Calculated properties

Task: estimate the ωB97M-V/SMD//B3LYP-D4 result for aqueous hydrolysis of the Si–O bond in the Sn silicate model cluster Si(OH)3-OSn(OH)3 with the assistance of H3PO4 (3 further explicit waters, etchant at 1 mol/L, associative path) (remark: this method missed its lab check; the metal has fewer neighbors than in many solids, so may react far more easily than its film; the metal may hold too few waters; forms with a further bridge, which can be much lower, were left out).
Answer: gas-phase electronic energy term in the Gibbs free energy barrier ΔG‡ at 25 °C 114.7 kJ mol⁻¹, contribution of implicit solvation to the free energy of activation at 25 °C -61.7 kJ mol⁻¹, zero-point vibrational energy (ZPVE) contribution to the Gibbs energy of activation at 25 °C 10.8 kJ mol⁻¹ and entropy term (-TΔS) of the free energy barrier at 25 °C 8.5 kJ mol⁻¹

Q: What does HSE06-D3(BJ)//r²SCAN+rVV10 give for the etch step (*Si)2(*SiF)SiF + CF3(g) → (*Si)2SiF(CF3) + *SiF• (CF3• breaking the Si-Si dimer bond) on F-terminated Si(100)-(2×1) (one F per dimer atom) (1.18 nm² cell) (remark: its k-points omit Γ, so the gap may be too wide)?
A: The calculated band gap of the thin slab before the reaction step, including surface states is 1.88 eV, the slab valence band maximum (VBM) including surface states, relative to vacuum, before reaction is -7.13 eV, the vacuum-referenced lowest unoccupied eigenvalue of the slab prior to the step is -5.25 eV, the calculated energy gap Eg of the thin slab with its surface states at the transition state is 1.34 eV and the calculated thin-slab band gap including surface states with the products adsorbed is 1.62 eV.

Q: What does LAK on r²SCAN geometries give for an O atom (bonded to 4 Zn; 3.29 Å from the defect) at an O vacancy (charge 0; the missing O was bonded to 1 In and 3 Zn; nearest metals Zn at 1.5 Å, Zn at 1.5 Å, In at 2.1 Å, Zn at 2.5 Å and Zn at 3.0 Å) in In-Zn-O in the amorphous phase (In:Zn at. ratio 1:3) (remark: such values missed their lab check; a learned potential made the glass; it may ionize in a larger cell)?
A: The ¹⁷O quadrupole coupling constant (C_Q) is -2.17 MHz.

Q: What does RPBE give for diffusion of the interstitial C along the coincidence interface of RuAl(110) with Si-terminated 3C-SiC(111) (matched at 13:20 surface cells, rotated by 16.1°, SiC strained by 0.8% and -1.3%) (remark: the same calculation in r2SCAN missed its lab check; an idealized interface)?
A: The Em along [001] is 1.48 eV, the Em along [1-10] is 1.48 eV, the lowest-direction migration energy relative to bulk is -0.07 eV and the migration barrier in the easiest direction minus the bulk's, plus the segregation energy is -0.17 eV.